Calculated properties

Formula & Space group & Case & Method & Remark & ⁶⁹Ga isotropic hyperfine coupling [MHz] & ⁶⁹Ga anisotropic hyperfine parameter b (A∥ = a + 2b) [MHz] \\
\hline
wurtzite GaN & P63mc & Hg on Ga's site, charge +1, spin 1, about Cs symmetry, nucleus: Ga with 4 N at 1.93 to 1.95 Å, 1.95 Å from the atom with the most spin, mean of 3 alike & HSE06 & the isotropic part lacks core polarization & -41.2 & 0.55 \\